{"formula": "Al4TeSe2S", "sg": "P3m1", "case": "-1.5% biaxial strain in the (0001) plane", "xc": "LDA", "strain energy [meV per atom]": 4.044, "mean in-plane stress σ_∥ (positive = tensile) [GPa]": -1.818}
{"formula": "Al3NiRu2", "sg": "Cmmm", "case": "-1.5% biaxial strain in the (001) plane", "xc": "PBEsol", "strain energy [meV per atom]": 7.177, "mean in-plane stress σ_∥ (positive = tensile) [GPa]": -5.947}
{"formula": "Ga3AsSb2", "sg": "I-4m2", "case": "+2.4% uniaxial strain along [001]", "xc": "PBE", "strain energy [meV per atom]": 2.907, "tension-positive uniaxial stress [GPa]": 1.466}
{"formula": "BaCu2S2", "sg": "I4/mmm", "case": "+2% uniaxial strain along [100], other dimensions held", "xc": "PBEsol", "strain energy [meV per atom]": 3.074, "tension-positive uniaxial stress [GPa]": 2.809}